C8H10N16O5 in C2/c was studied in r²SCAN+rVV10, where its electron occupation of the 2p subshell per nitrogen atom equals 3.2 and its mean energy of the filled nitrogen 2p states measured from the valence band edge equals -5.22 eV.